DFT results

When zinc at the Σ5 (210)[001] symmetric tilt grain boundary in bcc molybdenum (one impurity atom per 0.89 nm²) is calculated with DFT (r2SCAN) (remark: this method missed its lab check), the segregation energy from a substitutional site in bulk Mo (negative if bound) (most stable site) is -0.63 eV.